formula, symmetry, functional, E_form [eV per atom]
LiSr2TcO6, P21/c, r2SCAN meta-GGA, -2.39
Ni5RhZn4, P4/mmm, r2SCAN meta-GGA, -0.19
Ba4SrHf5O15, R-3m, r2SCAN meta-GGA, -3.64
potassium sodium iridium oxide (KNa2IrO4), I-4, r2SCAN meta-GGA, -1.34
intermetallic LaYGa2, Amm2, r2SCAN meta-GGA, -0.71
Ba4Sb4Se11, Pnnm, r²SCAN+rVV10, -1.22
K4Al3Si3O12, P-43n, r2SCAN meta-GGA, -2.88
TaNi5, F-43m, r2SCAN meta-GGA, -0.21
Eu(TeO3)I, P21/c, r²SCAN+rVV10, -1.93
copper gold aluminum antimonide (Cu2Au4AlSb), R-3m, r2SCAN meta-GGA, -0.06
intermetallic CoNi2Al4, R-3m, r2SCAN meta-GGA, -0.61
BaPtGa4, Cmcm, r2SCAN meta-GGA, -0.54
Li2PbSnSeS3, Cm, r2SCAN meta-GGA, -0.93
manganese nickel gallium germanide (Mn4Ni8Ga3Ge), R-3m, r2SCAN meta-GGA, -0.36
Rb2KOBr, P4/mmm, r²SCAN+rVV10, -1.48
tin molybdenum sulfide (Sn2Mo15S19), P63/m, r2SCAN meta-GGA, -0.73